Computed values

When Ba2Pd(PO4)2 in C2/m, no. 12 is calculated with r2SCAN meta-GGA, the rms displacement at 298 K (Ba, a) is 0.088 Å, the rms displacement at 298 K (Ba, b) is 0.096 Å, the rms displacement at 298 K (Ba, c) is 0.092 Å, the rms displacement at 298 K (Pd, a) is 0.083 Å, the rms displacement at 298 K (Pd, b) is 0.068 Å and the rms displacement at 298 K (Pd, c) is 0.092 Å.
We ran r2SCAN+rVV10 on Tl2TeI2Cl4 in I4/m, no. 87 and found that its rms displacement at 298 K (Tl, c) is 0.268 Å, its rms displacement at 298 K (Tl, perpendicular to c) is 0.206 Å, its rms displacement at 298 K (Te, c) is 0.126 Å, its rms displacement at 298 K (Te, perpendicular to c) is 0.146 Å, its rms displacement at 298 K (I, c) is 0.130 Å and its rms displacement at 298 K (I, perpendicular to c) is 0.186 Å.
When La2GeS5 in P2_1/c, no. 14 is calculated with r2SCAN meta-GGA, the rms displacement at 298 K (S, a) is 0.100 Å, the rms displacement at 298 K (S, b) is 0.097 Å and the rms displacement at 298 K (S, c) is 0.103 Å.
When perovskite BiRhO3 is calculated with r2SCAN meta-GGA, the rms displacement at 298 K (Bi, a) is 0.071 Å, the rms displacement at 298 K (Bi, b) is 0.093 Å, the rms displacement at 298 K (Bi, c) is 0.072 Å, the rms displacement at 298 K (Rh, a) is 0.056 Å, the rms displacement at 298 K (Rh, b) is 0.054 Å and the rms displacement at 298 K (Rh, c) is 0.059 Å.
We ran r2SCAN meta-GGA on HfTiSi2O8 in I-4m2, no. 119 and found that its rms displacement at 298 K (O, c) is 0.065 Å and its rms displacement at 298 K (O, perpendicular to c) is 0.077 Å.
We ran r2SCAN+rVV10 on Li2B2O4(OH)4 in P2_1/c, no. 14 and found that its rms displacement at 298 K (B, a) is 0.085 Å, its rms displacement at 298 K (B, b) is 0.089 Å, its rms displacement at 298 K (B, c) is 0.097 Å, its rms displacement at 298 K (O, a) is 0.096 Å, its rms displacement at 298 K (O, b) is 0.100 Å and its rms displacement at 298 K (O, c) is 0.108 Å.
We ran r2SCAN+U on Mg2FeSbO6 in R3, no. 146 and found that its rms displacement at 298 K (O, c) is 0.072 Å and its rms displacement at 298 K (O, perpendicular to c) is 0.067 Å.
We ran r2SCAN+rVV10 on ScSiTe3 in P-31m, no. 162 and found that its rms displacement at 298 K (Sc, c) is 0.130 Å, its rms displacement at 298 K (Sc, perpendicular to c) is 0.102 Å, its rms displacement at 298 K (Si, c) is 0.120 Å, its rms displacement at 298 K (Si, perpendicular to c) is 0.100 Å, its rms displacement at 298 K (Te, c) is 0.122 Å and its rms displacement at 298 K (Te, perpendicular to c) is 0.104 Å.
We ran r2SCAN+rVV10 on CH5ClNO3PZn in P2_1/c, no. 14 and found that its rms displacement at 298 K (Cl, a) is 0.167 Å, its rms displacement at 298 K (Cl, b) is 0.142 Å and its rms displacement at 298 K (Cl, c) is 0.131 Å.
We ran r2SCAN meta-GGA on CoNiSi in Pnma, no. 62 and found that its rms displacement at 298 K (Si, a) is 0.080 Å, its rms displacement at 298 K (Si, b) is 0.061 Å and its rms displacement at 298 K (Si, c) is 0.069 Å.
We ran r2SCAN+rVV10 on Ag3Bi3MnSe8 in R-3m, no. 166 and found that its rms displacement at 298 K (Ag, c) is 0.124 Å, its rms displacement at 298 K (Ag, perpendicular to c) is 0.139 Å, its rms displacement at 298 K (Bi, c) is 0.128 Å, its rms displacement at 298 K (Bi, perpendicular to c) is 0.105 Å, its rms displacement at 298 K (Mn, c) is 0.113 Å and its rms displacement at 298 K (Mn, perpendicular to c) is 0.106 Å.
When ZrCu2P2 in P-3m1, no. 164 is calculated with r2SCAN meta-GGA, the rms displacement at 298 K (Zr, c) is 0.070 Å, the rms displacement at 298 K (Zr, perpendicular to c) is 0.070 Å, the rms displacement at 298 K (Cu, c) is 0.094 Å, the rms displacement at 298 K (Cu, perpendicular to c) is 0.087 Å, the rms displacement at 298 K (P, c) is 0.070 Å and the rms displacement at 298 K (P, perpendicular to c) is 0.069 Å.
We ran r2SCAN+rVV10 on RbSrCl3 in Pnma, no. 62 and found that its rms displacement at 298 K (Rb, a) is 0.175 Å, its rms displacement at 298 K (Rb, b) is 0.213 Å, its rms displacement at 298 K (Rb, c) is 0.206 Å, its rms displacement at 298 K (Sr, a) is 0.129 Å, its rms displacement at 298 K (Sr, b) is 0.143 Å and its rms displacement at 298 K (Sr, c) is 0.146 Å.
When BaGd2Se4 in Pnma, no. 62 is calculated with r2SCAN+rVV10, the rms displacement at 298 K (Ba, a) is 0.103 Å, the rms displacement at 298 K (Ba, b) is 0.092 Å, the rms displacement at 298 K (Ba, c) is 0.103 Å, the rms displacement at 298 K (Gd, a) is 0.099 Å, the rms displacement at 298 K (Gd, b) is 0.086 Å and the rms displacement at 298 K (Gd, c) is 0.092 Å.
We ran r2SCAN meta-GGA on Pr2SiO4(CN2) in P-1, no. 2 and found that its rms displacement at 298 K (C, a) is 0.075 Å, its rms displacement at 298 K (C, b) is 0.085 Å, its rms displacement at 298 K (C, c) is 0.118 Å, its rms displacement at 298 K (O, a) is 0.084 Å, its rms displacement at 298 K (O, b) is 0.092 Å and its rms displacement at 298 K (O, c) is 0.084 Å.
When ZrNi2P2 in I4/mmm, no. 139 is calculated with r2SCAN meta-GGA, the rms displacement at 298 K (Zr, c) is 0.071 Å, the rms displacement at 298 K (Zr, perpendicular to c) is 0.087 Å, the rms displacement at 298 K (Ni, c) is 0.103 Å, the rms displacement at 298 K (Ni, perpendicular to c) is 0.073 Å, the rms displacement at 298 K (P, c) is 0.071 Å and the rms displacement at 298 K (P, perpendicular to c) is 0.074 Å.
When ZnMn4O8 in R-3m, no. 166 is calculated with r2SCAN+U, the rms displacement at 298 K (Zn, c) is 0.066 Å, the rms displacement at 298 K (Zn, perpendicular to c) is 0.106 Å, the rms displacement at 298 K (Mn, c) is 0.098 Å, the rms displacement at 298 K (Mn, perpendicular to c) is 0.059 Å, the rms displacement at 298 K (O, c) is 0.081 Å and the rms displacement at 298 K (O, perpendicular to c) is 0.073 Å.
We ran r2SCAN meta-GGA on La2NSeF in C2/m, no. 12 and found that its rms displacement at 298 K (Se, a) is 0.144 Å, its rms displacement at 298 K (Se, b) is 0.091 Å, its rms displacement at 298 K (Se, c) is 0.117 Å, its rms displacement at 298 K (F, a) is 0.096 Å, its rms displacement at 298 K (F, b) is 0.092 Å and its rms displacement at 298 K (F, c) is 0.107 Å.
We ran r2SCAN meta-GGA on SrScSi4N7 in P6_3mc, no. 186 and found that its rms displacement at 298 K (N, c) is 0.066 Å and its rms displacement at 298 K (N, perpendicular to c) is 0.070 Å.
When PdTiTeO6 in P-31c is calculated with r2SCAN meta-GGA, the rms displacement at 298 K (O, c) is 0.081 Å and the rms displacement at 298 K (O, perpendicular to c) is 0.076 Å.
When BaCaMn2O5 in P4/mmm is calculated with r2SCAN+U, the rms displacement at 298 K (Ba, c) is 0.083 Å, the rms displacement at 298 K (Ba, perpendicular to c) is 0.068 Å, the rms displacement at 298 K (Ca, c) is 0.074 Å, the rms displacement at 298 K (Ca, perpendicular to c) is 0.069 Å, the rms displacement at 298 K (Mn, c) is 0.063 Å and the rms displacement at 298 K (Mn, perpendicular to c) is 0.054 Å.
When orthorhombic sodium tetrafluoroborate is calculated with r2SCAN meta-GGA, the rms displacement at 298 K (Na, a) is 0.155 Å, the rms displacement at 298 K (Na, b) is 0.134 Å, the rms displacement at 298 K (Na, c) is 0.128 Å, the rms displacement at 298 K (B, a) is 0.127 Å, the rms displacement at 298 K (B, b) is 0.114 Å and the rms displacement at 298 K (B, c) is 0.126 Å.
When TiWO4 in P2/m, no. 10 is calculated with r2SCAN+U, the rms displacement at 298 K (O, a) is 0.076 Å, the rms displacement at 298 K (O, b) is 0.070 Å and the rms displacement at 298 K (O, c) is 0.076 Å.
We ran r2SCAN meta-GGA on CaB2S4 in Cccm and found that its rms displacement at 298 K (Ca, a) is 0.116 Å, its rms displacement at 298 K (Ca, b) is 0.098 Å, its rms displacement at 298 K (Ca, c) is 0.097 Å, its rms displacement at 298 K (B, a) is 0.075 Å, its rms displacement at 298 K (B, b) is 0.091 Å and its rms displacement at 298 K (B, c) is 0.091 Å.